DFT results

When NH on θ = 0.25 ML O (hcp hollows, 2×2) on Ru(0001) (coverage 0.99 per nm², intact) is calculated with r2SCAN+rVV10, the shortest bond from adsorbate N to surface Ru is 1.99 Å and the largest change in N-H bond length on adsorption is -0.022 Å.